Relaxed structures from a DFT study of an adlayer of dmap on Ni/Si-terminated NiSi(010) (axes b < a < c)

They can include metastable forms and reference structures, such as a clean host or a free molecule. Learned potentials proposed many of the starting structures, and made any amorphous part.

A slab (C25H60N5Ni60O5Si60), relaxed in rev-vdW-DF2 with the first 48 atoms held:
215
Lattice="15.2252 0 0 -4.7476 11.3801 0 0 0 27.5" pbc="T T F"
Ni 6.304 1.151 6
Ni 13.917 1.151 6
Ni 0.941 2.584 6
Ni 8.554 2.584 6
Si 3.21 2.788 6
Si 10.822 2.788 6
Si -1.292 3.429 6
Si 6.32 3.429 6
Ni 2.184 4.944 6
Ni 9.797 4.944 6
Ni 4.434 6.378 6
Ni 12.046 6.378 6
Si -0.91 6.582 6
Si 6.702 6.582 6
Si 2.2 7.222 6
Si 9.813 7.222 6
Ni -1.936 8.738 6
Ni 5.677 8.738 6
Ni 0.314 10.171 6
Ni 7.926 10.171 6
Si 2.582 10.375 6
Si 10.195 10.375 6
Si -1.92 11.015 6
Si 5.693 11.015 6
Si 4.785 0.365 7.682
Si 12.397 0.365 7.682
Si 0.283 1.005 7.682
Si 7.895 1.005 7.682
Ni 2.552 1.209 7.682
Ni 10.164 1.209 7.682
Ni 4.801 2.643 7.682
Ni 12.414 2.643 7.682
Si 0.665 4.158 7.682
Si 8.277 4.158 7.682
Si 3.775 4.798 7.682
Si 11.388 4.798 7.682
Ni -1.569 5.003 7.682
Ni 6.044 5.003 7.682
Ni 0.681 6.436 7.682
Ni 8.294 6.436 7.682
Si 4.157 7.952 7.682
Si 11.77 7.952 7.682
Si -0.345 8.592 7.682
Si 7.268 8.592 7.682
Ni 1.924 8.796 7.682
Ni 9.537 8.796 7.682
Ni -3.439 10.229 7.682
Ni 4.174 10.229 7.682
Si 3.208 2.865 9.309
Si -1.286 3.415 9.338
Si 6.312 3.431 9.348
Ni 2.163 4.965 9.344
Ni 12.064 6.365 9.346
Si 6.657 6.554 9.349
Ni 0.341 10.139 9.345
Si 10.184 10.359 9.34
Si -1.898 10.94 9.274
Ni 6.314 1.144 9.364
Ni 13.896 1.145 9.379
Ni 0.934 2.603 9.351
Ni 8.542 2.576 9.403
Si 10.813 2.769 9.363
Ni 9.795 4.931 9.403
Ni 4.387 6.364 9.415
Si -0.883 6.566 9.356
Si 2.17 7.245 9.387
Si 9.818 7.211 9.356
Ni -1.929 8.7 9.351
Ni 5.654 8.733 9.398
Ni 7.914 10.173 9.379
Si 2.602 10.343 9.388
Si 5.652 11.015 9.374
Ni 2.57 1.21 10.787
Si 4.745 0.408 10.923
Si 0.338 0.931 10.933
Si 12.316 0.407 11
Ni 4.789 2.681 11.008
Si 8.178 4.178 11.018
Si 11.459 4.768 11.01
Ni -1.51 4.981 11.008
Ni 8.262 6.421 11.035
Si 4.072 7.988 11.029
Si 11.783 7.982 10.997
Si 7.346 8.521 10.957
Si -0.296 8.594 11.023
Ni 9.602 8.796 11.049
Ni -3.443 10.25 11.022
Si 7.893 0.961 11.052
Ni 10.161 1.202 11.09
Ni 12.392 2.652 11.082
Si 0.848 4.213 11.112
Si 3.688 4.72 11.114
Ni 6.003 4.971 11.083
Ni 0.688 6.449 11.099
Ni 4.136 10.272 11.143
Ni 1.945 8.754 11.186
Ni 13.938 1.045 12.427
Ni 1.011 2.431 12.446
Si -1.075 3.264 12.424
Ni 9.763 4.899 12.442
Ni 5.679 8.722 12.375
Ni 7.925 10.128 12.381
Ni 6.203 1.12 12.499
Ni 8.476 2.574 12.491
Ni 4.316 6.362 12.486
Ni 12.019 6.355 12.507
Si -1.037 6.723 12.542
Si 9.922 7.118 12.517
Ni -1.942 8.807 12.483
Ni 0.259 10.231 12.471
Si 6.566 6.673 12.607
Si -1.825 11.114 12.564
Si 3.281 2.486 12.708
Si 10.72 2.873 12.697
Si 6.334 3.368 12.726
Si 10.163 10.378 12.748
Si 5.811 10.942 12.709
Si 2.495 10.428 12.774
Ni 2.288 4.644 12.91
Si 2.139 6.995 12.857
O 10.445 0.234 14.265
O 5.919 4.007 14.256
O 1.551 7.534 14.347
O 10.619 9.88 14.303
O 3.155 10.18 14.3
H 13.073 1.59 14.435
H 8.538 5.242 14.434
H 13.147 3.946 14.593
H -0.196 5.321 14.61
H 7.448 8.697 14.563
N 7.013 6.631 14.676
H 8.889 7.644 14.675
N 11.396 2.769 14.818
H 11.631 4.877 14.75
H 7.571 10.899 14.776
H 0.416 2.873 14.886
H 2.042 0.363 14.959
H 6.698 0.961 14.98
H 5.018 6.062 15.014
H 5.304 7.824 14.985
C 7.861 7.791 15.034
C 12.179 3.993 15.113
N 1.705 4.557 15.055
C 11.546 0.225 15.161
C 12.24 1.598 15.172
H 7.608 3.29 15.189
C 7.714 5.405 15.16
H -1.106 7.61 15.16
H 1.319 9.955 15.227
H 14.834 0.223 15.319
H 9.492 2.015 15.337
H 2.117 2.499 15.264
C 6.883 4.12 15.299
C 5.7 6.856 15.327
C 0.589 5.471 15.374
C 1.296 3.198 15.463
H 9.689 3.793 15.457
H 3.706 4.182 15.537
C 0.948 6.947 15.498
H 11.55 8.075 15.475
C 2.341 10.298 15.476
C 10.702 10.692 15.483
C 10.166 2.824 15.636
H 3.232 5.9 15.598
H 4.457 0.616 15.734
C 2.912 4.88 15.83
H -2.444 10.217 15.839
C -3.089 11.102 15.765
C 7.018 0.398 15.886
C -0.302 7.726 15.904
H -0.079 8.796 15.989
H 8.038 0.735 16.135
H 8.169 5.637 16.142
H 7.869 7.891 16.133
H 3.22 8.444 16.109
H 12.685 1.781 16.17
H 12.353 4.069 16.203
H 1.673 7.045 16.325
H 0.156 5.184 16.357
H 5.824 6.867 16.424
H 10.334 7.126 16.378
H 9.107 9.554 16.408
H 5.97 10.084 16.44
H 1.058 3.187 16.548
C 11.227 7.785 16.483
C 6.35 11.111 16.531
C 2.939 9.407 16.555
H 1.716 0.271 16.719
H 10.424 2.741 16.708
H 5.734 2.984 16.727
C 6.223 3.965 16.667
C 10.101 9.961 16.692
C 4.736 0.433 16.784
H 2.724 4.794 16.921
H 5.499 4.759 16.886
H -0.665 7.372 16.882
H 10.295 0.354 16.953
N 6.133 0.75 16.978
H 12.025 7.187 16.951
H 3.839 9.868 16.988
H -0.275 10.761 17.031
H 7.196 11.108 17.235
N 10.966 8.958 17.308
H 4.113 1.079 17.428
H 7 3.989 17.449
H 2.221 9.227 17.369
H 9.915 10.731 17.462
C 6.598 0.571 18.333
H 7.659 0.855 18.404
H 9.482 8.052 18.571
C 10.474 8.566 18.615
H 1.748 10.913 18.723
H 6.021 1.228 19.008
H 11.187 7.872 19.085
H 10.371 9.449 19.264

A slab (C25H60N5Ni60O5Si60), relaxed in rev-vdW-DF2 with the first 48 atoms held:
215
Lattice="15.2252 0 0 -4.7476 11.3801 0 0 0 27.5" pbc="T T F"
Ni 6.304 1.151 6
Ni 13.917 1.151 6
Ni 0.941 2.584 6
Ni 8.554 2.584 6
Si 3.21 2.788 6
Si 10.822 2.788 6
Si -1.292 3.429 6
Si 6.32 3.429 6
Ni 2.184 4.944 6
Ni 9.797 4.944 6
Ni 4.434 6.378 6
Ni 12.046 6.378 6
Si -0.91 6.582 6
Si 6.702 6.582 6
Si 2.2 7.222 6
Si 9.813 7.222 6
Ni -1.936 8.738 6
Ni 5.677 8.738 6
Ni 0.314 10.171 6
Ni 7.926 10.171 6
Si 2.582 10.375 6
Si 10.195 10.375 6
Si -1.92 11.015 6
Si 5.693 11.015 6
Si 4.785 0.365 7.682
Si 12.397 0.365 7.682
Si 0.283 1.005 7.682
Si 7.895 1.005 7.682
Ni 2.552 1.209 7.682
Ni 10.164 1.209 7.682
Ni 4.801 2.643 7.682
Ni 12.414 2.643 7.682
Si 0.665 4.158 7.682
Si 8.277 4.158 7.682
Si 3.775 4.798 7.682
Si 11.388 4.798 7.682
Ni -1.569 5.003 7.682
Ni 6.044 5.003 7.682
Ni 0.681 6.436 7.682
Ni 8.294 6.436 7.682
Si 4.157 7.952 7.682
Si 11.77 7.952 7.682
Si -0.345 8.592 7.682
Si 7.268 8.592 7.682
Ni 1.924 8.796 7.682
Ni 9.537 8.796 7.682
Ni -3.439 10.229 7.682
Ni 4.174 10.229 7.682
Si 3.205 2.852 9.313
Si 6.313 3.423 9.348
Ni 2.17 4.947 9.336
Si -0.971 6.584 9.27
Si 2.228 7.242 9.332
Ni -1.963 8.723 9.344
Ni 0.343 10.145 9.325
Si -1.906 10.955 9.277
Ni 6.318 1.135 9.365
Ni 13.904 1.162 9.38
Ni 0.929 2.617 9.39
Ni 8.548 2.576 9.41
Si 10.828 2.77 9.378
Si -1.278 3.45 9.372
Ni 9.808 4.923 9.432
Ni 4.401 6.344 9.422
Ni 12.031 6.36 9.375
Si 6.671 6.546 9.357
Si 9.799 7.2 9.351
Ni 5.657 8.727 9.389
Ni 7.915 10.173 9.382
Si 2.606 10.334 9.389
Si 10.189 10.366 9.352
Si 5.652 11.01 9.374
Ni 2.582 1.202 10.812
Ni 0.633 6.495 10.832
Si 4.736 0.382 10.92
Si 0.344 0.943 10.945
Si 12.319 0.421 10.996
Ni 4.792 2.656 11.004
Si 8.18 4.17 11.029
Si 4.101 7.973 11.019
Si 11.774 8.013 11.003
Si 7.326 8.504 10.961
Si -0.304 8.61 10.969
Ni 9.579 8.779 11.024
Si 7.889 0.937 11.056
Ni 10.155 1.192 11.088
Ni 12.422 2.667 11.1
Si 3.695 4.67 11.13
Si 11.505 4.781 11.059
Ni -1.444 5.008 11.105
Ni 5.997 4.962 11.092
Ni 8.256 6.41 11.072
Ni -3.441 10.266 11.052
Si 0.959 4.312 11.213
Ni 1.956 8.719 11.151
Ni 4.132 10.247 11.154
Ni 7.909 10.125 12.346
Ni 13.945 1.032 12.436
Ni 1.063 2.448 12.44
Si -1.009 3.245 12.424
Ni 9.78 4.879 12.449
Ni 5.675 8.69 12.41
Ni 6.188 1.091 12.498
Ni 8.478 2.549 12.483
Ni 4.289 6.342 12.509
Ni 12.115 6.411 12.514
Si 9.982 7.088 12.486
Ni -1.92 8.819 12.465
Ni 0.263 10.194 12.456
Si 6.553 6.639 12.645
Si -0.892 6.795 12.583
Si 2.049 6.764 12.582
Si -1.807 11.114 12.645
Si 10.72 2.837 12.695
Si 6.336 3.333 12.7
Si 10.141 10.332 12.727
Si 5.804 10.923 12.696
Si 3.363 2.297 12.795
Si 2.481 10.39 12.774
Ni 2.454 4.485 13.048
O 0.558 6.852 13.747
O 5.951 3.999 14.229
O 10.437 0.149 14.277
O 10.341 9.692 14.279
O 3.111 10.118 14.315
H 13.075 1.515 14.422
H 13.088 3.886 14.548
H 8.613 5.197 14.482
H 7.511 8.61 14.584
N 7.058 6.549 14.728
H 8.938 7.54 14.659
H 7.581 10.816 14.737
N 11.381 2.672 14.829
H 11.568 4.782 14.793
H 0.971 0.563 14.894
H -2.916 9.604 14.92
H 0.667 2.667 15.019
H 7.669 3.201 15.017
H -0.291 4.747 14.984
C 11.56 0.131 15.146
C 12.147 3.904 15.118
H 5.069 5.986 15.113
H 5.373 7.745 15.105
C 7.927 7.705 15.053
H 1.3 9.49 15.12
C 12.246 1.509 15.163
C 6.949 4.015 15.239
N 1.765 4.459 15.197
C 7.765 5.32 15.189
C 0.553 6.696 15.193
H 6.316 0.618 15.316
C -3.923 9.861 15.319
H 9.497 1.874 15.381
H 2.393 2.452 15.413
C 5.768 6.768 15.419
H -0.685 8.453 15.446
C 2.259 9.948 15.446
H 9.666 3.659 15.501
C 0.543 5.218 15.531
H -1.584 6.926 15.519
H 1.48 7.173 15.535
C 1.505 3.067 15.608
C 10.162 2.698 15.667
H 3.784 4.329 15.712
H 3.125 5.983 15.734
H -0.6 10.854 15.718
C -0.638 7.415 15.8
H 10.895 7.85 15.837
C -3.933 11.306 15.776
H 3.268 8.099 15.931
C 2.912 4.938 15.98
H 7.978 7.824 16.149
C 1.92 11.293 16.103
H 15.064 0.184 16.223
H 12.697 1.689 16.16
H 12.372 3.963 16.2
H 8.185 5.526 16.193
C 10.92 8.813 16.374
C 2.965 9.029 16.432
H 6.019 9.964 16.414
H 1.616 0.141 16.495
H 7.592 0.338 16.532
H 5.737 2.795 16.531
H 5.924 6.76 16.513
C 6.394 10.992 16.517
H 4.071 1.023 16.598
C 6.328 3.719 16.6
H 0.34 5.109 16.619
H 10.443 2.619 16.733
H 1.256 3.027 16.69
H 9.88 9.023 16.719
C -0.437 11.317 16.704
H 3.877 9.517 16.809
H -0.553 7.426 16.897
H 10.344 0.222 16.967
H 5.672 4.524 16.958
H 2.715 4.849 17.07
H 12.077 6.602 17.222
H 7.257 10.979 17.201
N 0.923 11.084 17.152
H 2.309 8.796 17.283
H 7.12 3.566 17.351
H -1.148 10.869 17.416
N -3.395 8.673 17.511
C 11.81 7.308 18.02
H -3.666 10.635 18.257
C 5.951 0.328 18.429
H 5.852 1.438 18.419
H 10.809 7.018 18.421
C -3.702 9.595 18.598
H 6.971 0.078 18.754
H -2.684 7.204 18.837
H 10.509 9.41 19.026
H 0.502 11.323 19.186
H -2.963 9.473 19.405

A slab (C25H60N5Ni60O5Si60), relaxed in rev-vdW-DF2 with the first 48 atoms held:
215
Lattice="15.2252 0 0 -4.7476 11.3801 0 0 0 27.5" pbc="T T F"
Ni 6.304 1.151 6
Ni 13.917 1.151 6
Ni 0.941 2.584 6
Ni 8.554 2.584 6
Si 3.21 2.788 6
Si 10.822 2.788 6
Si -1.292 3.429 6
Si 6.32 3.429 6
Ni 2.184 4.944 6
Ni 9.797 4.944 6
Ni 4.434 6.378 6
Ni 12.046 6.378 6
Si -0.91 6.582 6
Si 6.702 6.582 6
Si 2.2 7.222 6
Si 9.813 7.222 6
Ni -1.936 8.738 6
Ni 5.677 8.738 6
Ni 0.314 10.171 6
Ni 7.926 10.171 6
Si 2.582 10.375 6
Si 10.195 10.375 6
Si -1.92 11.015 6
Si 5.693 11.015 6
Si 4.785 0.365 7.682
Si 12.397 0.365 7.682
Si 0.283 1.005 7.682
Si 7.895 1.005 7.682
Ni 2.552 1.209 7.682
Ni 10.164 1.209 7.682
Ni 4.801 2.643 7.682
Ni 12.414 2.643 7.682
Si 0.665 4.158 7.682
Si 8.277 4.158 7.682
Si 3.775 4.798 7.682
Si 11.388 4.798 7.682
Ni -1.569 5.003 7.682
Ni 6.044 5.003 7.682
Ni 0.681 6.436 7.682
Ni 8.294 6.436 7.682
Si 4.157 7.952 7.682
Si 11.77 7.952 7.682
Si -0.345 8.592 7.682
Si 7.268 8.592 7.682
Ni 1.924 8.796 7.682
Ni 9.537 8.796 7.682
Ni -3.439 10.229 7.682
Ni 4.174 10.229 7.682
Si 3.208 2.865 9.309
Si -1.286 3.414 9.338
Si 6.313 3.431 9.348
Ni 2.164 4.965 9.344
Ni 12.064 6.365 9.346
Si 6.658 6.554 9.349
Ni 0.341 10.139 9.345
Si 10.183 10.358 9.34
Si -1.897 10.94 9.274
Ni 6.313 1.143 9.365
Ni 13.896 1.145 9.379
Ni 0.934 2.603 9.351
Ni 8.541 2.576 9.403
Si 10.813 2.769 9.363
Ni 9.795 4.931 9.403
Ni 4.387 6.364 9.415
Si -0.883 6.566 9.356
Si 2.17 7.245 9.387
Si 9.818 7.211 9.356
Ni -1.929 8.7 9.351
Ni 5.654 8.732 9.398
Ni 7.914 10.173 9.379
Si 2.602 10.342 9.389
Si 5.652 11.015 9.374
Ni 2.57 1.21 10.788
Si 4.745 0.408 10.924
Si 0.338 0.93 10.933
Si 12.316 0.407 11
Ni 4.789 2.68 11.008
Si 8.178 4.178 11.018
Si 11.459 4.769 11.01
Ni -1.51 4.981 11.008
Ni 8.262 6.421 11.036
Si 4.072 7.988 11.029
Si 11.783 7.982 10.998
Si 7.346 8.521 10.958
Si -0.296 8.595 11.023
Ni 9.601 8.796 11.05
Ni -3.443 10.249 11.02
Si 7.893 0.96 11.052
Ni 10.16 1.202 11.09
Ni 12.392 2.653 11.082
Si 0.848 4.213 11.112
Si 3.688 4.72 11.114
Ni 6.003 4.971 11.084
Ni 0.688 6.449 11.098
Ni 4.135 10.272 11.143
Ni 1.945 8.753 11.186
Ni 13.938 1.045 12.425
Ni 1.011 2.43 12.446
Si -1.075 3.264 12.423
Ni 9.763 4.899 12.443
Ni 5.679 8.722 12.376
Ni 7.924 10.128 12.382
Ni 6.203 1.119 12.499
Ni 8.476 2.573 12.49
Ni 4.315 6.361 12.487
Ni 12.018 6.355 12.509
Si -1.037 6.723 12.541
Si 9.922 7.119 12.521
Ni -1.942 8.807 12.483
Ni 0.259 10.231 12.472
Si 6.566 6.672 12.608
Si -1.825 11.114 12.566
Si 3.281 2.485 12.708
Si 10.72 2.874 12.696
Si 6.334 3.367 12.725
Si 10.164 10.379 12.747
Si 5.81 10.942 12.709
Si 2.495 10.427 12.775
Ni 2.289 4.643 12.91
Si 2.138 6.994 12.857
O 10.441 0.235 14.264
O 5.918 4.005 14.256
O 1.547 7.531 14.347
O 10.627 9.89 14.303
O 3.154 10.176 14.301
H 13.068 1.586 14.434
H 8.538 5.241 14.436
H 13.148 3.944 14.594
H -0.197 5.316 14.607
H 7.443 8.694 14.567
N 7.01 6.628 14.678
H 8.886 7.643 14.68
N 11.395 2.769 14.818
H 11.633 4.877 14.751
H 7.565 10.897 14.781
H 0.415 2.87 14.884
H 2.063 0.352 14.976
H 6.699 0.957 14.988
H 5.016 6.056 15.014
H 5.3 7.819 14.987
C 7.857 7.789 15.038
C 12.179 3.992 15.114
N 1.704 4.553 15.055
C 11.54 0.225 15.162
C 12.237 1.597 15.172
H 7.609 3.286 15.186
C 7.713 5.402 15.162
H -1.112 7.6 15.161
H 1.318 9.951 15.228
H 14.848 0.251 15.291
H 9.489 2.017 15.336
H 2.115 2.495 15.262
C 6.883 4.116 15.299
C 5.697 6.85 15.328
C 0.586 5.466 15.372
C 1.294 3.194 15.461
H 9.689 3.795 15.457
H 3.704 4.179 15.539
C 0.943 6.942 15.496
H 11.557 8.117 15.525
C 2.34 10.292 15.477
C 10.698 10.713 15.477
C 10.164 2.826 15.636
H 3.23 5.896 15.601
H 4.459 0.609 15.745
C 2.91 4.877 15.831
C -3.092 11.104 15.781
C 7.02 0.391 15.892
C -0.308 7.72 15.903
H -2.46 10.211 15.874
H -0.087 8.791 15.984
H 8.04 0.727 16.14
H 8.166 5.634 16.144
H 7.864 7.888 16.137
H 3.218 8.435 16.105
H 12.684 1.779 16.169
H 12.354 4.067 16.203
H 1.668 7.041 16.325
H 0.152 5.179 16.355
H 5.82 6.86 16.425
H 10.324 7.158 16.393
H 9.074 9.597 16.372
H 5.962 10.087 16.443
H 1.056 3.182 16.546
C 11.205 7.828 16.524
C 6.339 11.116 16.532
C 2.939 9.397 16.554
H 1.704 0.28 16.732
H 10.422 2.742 16.707
H 5.735 2.976 16.726
C 6.223 3.958 16.666
C 10.061 10.002 16.679
C 4.74 0.423 16.794
H 10.281 0.357 16.948
H 2.72 4.79 16.923
H 5.499 4.751 16.887
H -0.669 7.367 16.883
N 6.136 0.741 16.987
H 11.994 7.243 17.023
H 3.838 9.855 16.989
H -0.27 10.749 17.038
H 7.182 11.116 17.241
N 10.903 9.004 17.333
H 4.117 1.067 17.441
H 7 3.981 17.448
H 2.22 9.214 17.367
H 9.858 10.783 17.434
C 6.604 0.557 18.34
H 7.665 0.84 18.411
H 9.372 8.097 18.538
C 10.359 8.617 18.62
H 1.754 10.898 18.727
H 6.028 1.211 19.018
H 11.054 7.929 19.124
H 10.223 9.502 19.258

A slab (C25H60N5Ni60O5Si60), relaxed in rev-vdW-DF2 with the first 48 atoms held:
215
Lattice="15.2252 0 0 -4.7476 11.3801 0 0 0 27.5" pbc="T T F"
Ni 6.304 1.151 6
Ni 13.917 1.151 6
Ni 0.941 2.584 6
Ni 8.554 2.584 6
Si 3.21 2.788 6
Si 10.822 2.788 6
Si -1.292 3.429 6
Si 6.32 3.429 6
Ni 2.184 4.944 6
Ni 9.797 4.944 6
Ni 4.434 6.378 6
Ni 12.046 6.378 6
Si -0.91 6.582 6
Si 6.702 6.582 6
Si 2.2 7.222 6
Si 9.813 7.222 6
Ni -1.936 8.738 6
Ni 5.677 8.738 6
Ni 0.314 10.171 6
Ni 7.926 10.171 6
Si 2.582 10.375 6
Si 10.195 10.375 6
Si -1.92 11.015 6
Si 5.693 11.015 6
Si 4.785 0.365 7.682
Si 12.397 0.365 7.682
Si 0.283 1.005 7.682
Si 7.895 1.005 7.682
Ni 2.552 1.209 7.682
Ni 10.164 1.209 7.682
Ni 4.801 2.643 7.682
Ni 12.414 2.643 7.682
Si 0.665 4.158 7.682
Si 8.277 4.158 7.682
Si 3.775 4.798 7.682
Si 11.388 4.798 7.682
Ni -1.569 5.003 7.682
Ni 6.044 5.003 7.682
Ni 0.681 6.436 7.682
Ni 8.294 6.436 7.682
Si 4.157 7.952 7.682
Si 11.77 7.952 7.682
Si -0.345 8.592 7.682
Si 7.268 8.592 7.682
Ni 1.924 8.796 7.682
Ni 9.537 8.796 7.682
Ni -3.439 10.229 7.682
Ni 4.174 10.229 7.682
Si 3.208 2.843 9.319
Ni 2.173 4.941 9.334
Si -0.979 6.588 9.263
Si 2.233 7.235 9.322
Ni -1.969 8.725 9.343
Ni 0.339 10.145 9.324
Si -1.913 10.957 9.283
Ni 6.316 1.136 9.363
Ni 13.908 1.16 9.382
Ni 0.93 2.616 9.398
Ni 8.547 2.578 9.41
Si 10.827 2.775 9.375
Si -1.275 3.449 9.368
Si 6.312 3.424 9.352
Ni 9.808 4.927 9.432
Ni 4.405 6.339 9.42
Ni 12.027 6.363 9.372
Si 6.674 6.542 9.359
Si 9.797 7.208 9.359
Ni 5.661 8.726 9.389
Ni 7.92 10.173 9.381
Si 2.603 10.339 9.384
Si 10.195 10.361 9.361
Si 5.655 11.008 9.372
Ni 2.581 1.196 10.825
Ni 0.628 6.497 10.813
Si 4.738 0.38 10.923
Si 12.32 0.422 10.993
Si 0.342 0.94 10.954
Ni 4.798 2.65 11.014
Si 8.184 4.169 11.032
Si 4.096 7.973 11.008
Si 11.775 8.009 11.011
Si 7.332 8.506 10.962
Si -0.313 8.606 10.965
Ni 9.583 8.785 11.046
Si 7.891 0.938 11.052
Ni 10.157 1.194 11.081
Ni 12.422 2.669 11.093
Si 3.702 4.661 11.124
Si 11.505 4.785 11.057
Ni -1.446 5.01 11.098
Ni 6.002 4.955 11.105
Ni 8.261 6.412 11.072
Ni 1.951 8.716 11.125
Ni 4.129 10.247 11.148
Ni -3.444 10.264 11.076
Si 0.977 4.328 11.224
Ni 13.939 1.032 12.441
Ni 1.066 2.461 12.434
Si -1.003 3.244 12.402
Ni 5.668 8.698 12.392
Ni 7.899 10.131 12.354
Ni 0.269 10.184 12.445
Ni 6.201 1.077 12.502
Ni 8.484 2.547 12.484
Ni 9.784 4.882 12.451
Ni 4.288 6.341 12.493
Ni 12.115 6.408 12.524
Si 2.054 6.751 12.547
Si 9.981 7.092 12.506
Ni -1.919 8.808 12.479
Si 6.546 6.647 12.629
Si -0.891 6.788 12.581
Si 10.726 2.84 12.689
Si 6.341 3.324 12.722
Si 5.791 10.931 12.691
Si -1.795 11.097 12.654
Si 3.364 2.285 12.798
Si 10.129 10.334 12.767
Si 2.486 10.359 12.768
Ni 2.484 4.482 13.055
O 0.595 6.852 13.72
O 10.398 0.167 14.268
O 5.947 3.953 14.264
O 10.285 9.723 14.342
O 3.077 10.044 14.322
H 13.057 1.473 14.415
H 8.585 5.238 14.442
H 13.155 3.827 14.543
H 7.379 8.641 14.572
H 1.343 0.528 14.733
H 11.662 4.782 14.745
N 7.005 6.566 14.688
H 8.849 7.634 14.65
N 11.4 2.68 14.816
H 7.52 10.799 14.762
H 6.548 0.777 14.967
H 0.724 2.693 14.983
H -0.228 4.786 14.988
H 5.03 5.943 15.032
H 5.277 7.712 15.05
C 7.827 7.748 15.035
H 7.698 3.237 15.061
C 12.205 3.89 15.095
C 11.509 0.135 15.153
C 12.229 1.495 15.159
N 1.826 4.473 15.204
C 7.744 5.357 15.158
C 0.651 6.719 15.163
H 1.206 9.734 15.17
C 6.958 4.038 15.263
H -3.145 9.5 15.32
H 9.496 1.947 15.374
H 2.434 2.468 15.438
C 5.697 6.744 15.36
H -0.578 8.483 15.401
H 4.258 0.524 15.501
H 9.715 3.727 15.474
C 0.615 5.249 15.528
H 1.605 7.18 15.452
C -4.12 10.009 15.478
C 2.209 10.114 15.46
C 0.86 0.115 15.631
C 1.542 3.085 15.603
H -1.452 6.954 15.626
H 11.682 7.28 15.646
C 10.183 2.754 15.653
H 3.837 4.324 15.75
H -0.101 0.634 15.781
H 3.179 5.981 15.81
C -0.497 7.465 15.811
C 6.806 0.208 15.888
C 2.962 4.929 16.017
H 7.85 7.849 16.134
H 3.167 8.292 16.113
H 7.794 0.57 16.226
H 12.686 1.669 16.154
H 12.414 3.96 16.178
H 8.172 5.59 16.151
H 10.133 6.766 16.351
H 5.892 10.011 16.421
H 1.507 0.312 16.501
H 5.836 6.726 16.455
H 9.386 9.158 16.458
C 6.313 11.022 16.523
C 4.444 0.243 16.55
H 0.411 5.158 16.618
C 11.14 7.129 16.606
C 2.808 9.234 16.552
H 10.46 2.677 16.72
H 5.879 2.804 16.679
H 1.257 3.045 16.677
C 6.378 3.785 16.651
H -0.588 10.553 16.67
C 10.405 9.443 16.751
N 5.818 0.528 16.902
H -0.333 7.522 16.898
H 10.288 0.288 16.966
H 5.674 4.567 16.967
H 3.67 9.73 17.022
H 2.745 4.809 17.101
H 3.77 0.832 17.198
H 11.653 6.337 17.173
H 7.17 10.974 17.214
H 2.072 9.001 17.337
H 7.198 3.759 17.388
N 11.034 8.32 17.435
H -2.154 9.041 17.369
H 10.309 10.254 17.493
C -2.94 8.695 18.073
C 6.139 0.252 18.284
H 7.191 0.507 18.481
H -2.538 7.834 18.629
H 1.232 10.574 18.592
H -3.128 9.51 18.789
H 5.505 0.876 18.937
